Calculated properties

| Compound | Symmetry | System | Method | Result |
|---|---|---|---|---|
| MnPb2 | I4/mcm | +4.5% [110]/[001] shear strain | PBEsol | density of states N(E) averaged over approximately EF ± 0.2 eV 0.680 states/eV per atom; largest single-site spin moment (m_max) 3.511 μB; E_strain 3.298 meV atom⁻¹; σ_shear 1.029 GPa |
| LiMgH3 | R3c | +0.75% [11-20]/[1-100] shear strain | PET-MAD-S 1.6+D3(BJ) (machine-learned potential) | E_strain 0.060 meV atom⁻¹; σ_shear 0.278 GPa |
| Hf2Ru | I4/mmm | - | PBEsol | volume per atom 18 Å³ per atom |
| SnVS4 | P2/m | - | LDA | density of states N(E) averaged over approximately EF ± 0.2 eV 0.521 states/eV per atom; electron spin polarization in an energy window around EF 35.91 %; largest single-site spin moment (m_max) 0.600 μB |
| W2IrNiCu2Al2 | P-4m2 | - | PBEsol | density of states N(E) averaged over approximately EF ± 0.2 eV 0.773 states/eV per atom; Hill-averaged shear modulus GH 46.76 GPa; Young's modulus E in the Hill approximation 131.1 GPa; elastic modulus C11 308.4 GPa; elastic modulus C12 139.0 GPa; elastic modulus C13 220.4 GPa |
| SOCl2 | P2_1/m | at 1 GPa | TASK | calculated Eg 3.9 eV |
| Pb2HgSTe2 | Imm2 | - | r2SCAN | volume per atom 30 Å³ per atom |
| Ca4Pd4ZnAg | C2/m | - | r2SCAN | unit-cell edge length a 7.209 angstrom; b 8.579 angstrom; unit-cell parameter c 7.203 angstrom; density 5.865 g cm⁻³; mean nearest-neighbor separation 2.736 angstrom; lattice angle β of the conventional cell 105.2 ° |